DFT results

MnCo5Al6 (Cmmm) | DFT (r2SCAN) | elongation of the equilibrium crystal habit 1.02 | equilibrium morphology flatness 1 | weighted surface energy of the Wulff shape 2.13 J m⁻² | 5 nm particle formation energy -0.270 eV/atom | Wadell sphericity of the Wulff polyhedron 0.93
Zr3C2Te (P-3m1) | DFT (r2SCAN) | elongation of the equilibrium crystal habit 1 | equilibrium morphology flatness 1.96 | percentage of total facet area from the dominant form in the equilibrium morphology 60 % | weighted surface energy of the Wulff shape 0.95 J m⁻² | 5 nm particle formation energy -0.829 eV/atom | Wadell sphericity of the Wulff polyhedron 0.79